Computed values

Within DFT-PBEsol, a neutral Rb vacancy in RbFe2Te3 (Cmcm) (24-atom cell) is found to have an average DOS within approximately ±0.4 eV of the Fermi level of 0.690 states/eV per atom, a cell spin magnetic moment of 0.001 μ_B and a largest atomic spin magnetic moment of 2.240 μ_B.

Within rVV10, a neutral S vacancy (site 1 of 6) in NbWS3Se (P3m1) (48-atom cell) is found to have an average DOS within approximately ±0.4 eV of the Fermi level of 0.428 states/eV per atom.